First-principles data

With r2SCAN+rVV10, we obtain for Ag/Al(111) surface alloy with 0.25 ML Ag in the top layer (remark: the added element's arrangement is assumed) a d-band centre of top-layer Ag relative to the Fermi level of -5.30 eV.